Crystal & Space group & Case & Method & Result & experiment \\
\hline
hexagonal ZnTe & P63mc & uniaxial strain ∥ [0001]: +3% & r²SCAN & a-axis length 4.288 angstrom; cell parameter along the c axis 7.308 angstrom; density 5.507 g cm⁻³; mean nearest-neighbor separation 2.654 angstrom; shortest center-to-vertex distance in the Te coordination polyhedron 2.654 angstrom; longest Te–X distance (X = first-shell neighbor) 2.698 angstrom & unstrained ZnTe (wurtzite, P63mc): a = 4.31, c = 7.09 Å (298 K); unstrained ZnTe (zincblende, F-43m): density = 5.65 g/cm³ (300 K) \\
tetragonal rubidium potassium cadmium oxide (RbKCdO2) & I4mm & - & r²SCAN & hole conductivity effective mass (directional harmonic mean) 2.117 m₀ & - \\
PbMnF6 & R-3m & - & PBEsol & elastic stiffness c44 22.99 GPa; largest on-site spin moment 2.474 μ_B; Voigt-Reuss-Hill Poisson ratio ν_VRH 0.363; longitudinal sound velocity v_l (polycrystalline) 3.858 km/s; v_t (polycrystal) 1.788 km/s; Debye temperature derived from elastic moduli 257.4 K & - \\
tetragonal ZrTiRh intermetallic & P4/nmm & - & PBEsol & bulk modulus 159 GPa & - \\